DFT results

SnSi$_{3}$Ge$_{2}$N$_{8}$ (space group Pm) | r²SCAN | avg. distance from Si to its 4 NNs 1.763 angstrom | avg. distance from Ge to its 4 NNs 1.837 angstrom
SnTi$_{2}$Ca$_{2}$SiO$_{10}$ (space group C2) | HSE06 | avg. distance from Si to its 4 NNs 1.644 angstrom | avg. distance from Sn to its 4 NNs 1.916 angstrom
SnSi5Ge4 (space group Imm2) | r²SCAN | avg. distance from Si to its 4 NNs 2.444 angstrom
La2Ru2SiGe (space group Imma) | r²SCAN | avg. distance from Si to its 4 NNs 2.422 angstrom
Cs$_{4}$SiGeS$_{6}$ (space group Cm) | r²SCAN | avg. distance from Si to its 4 NNs 2.147 angstrom | avg. distance from Ge to its 4 NNs 2.231 angstrom
SiGeN$_{2}$O (space group P1) | r²SCAN | avg. distance from Si to its 4 NNs 1.710 angstrom
Si5GeS12 (space group C2) | r²SCAN | avg. distance from Si to its 4 NNs 2.140 angstrom
Ba$_{2}$SiGeO$_{6}$ (space group P2$_{1}$) | PBEsol | avg. distance from Si to its 4 NNs 1.648 angstrom | avg. distance from Ge to its 4 NNs 1.769 angstrom
Ge$_{4}$Si (space group C2/m) | r²SCAN | avg. distance from Si to its 4 NNs 2.407 angstrom
SnSiSe$_{3}$ (space group P2$_{1}$/c) | r2SCAN+rVV10 | avg. distance from Si to its 4 NNs 2.286 angstrom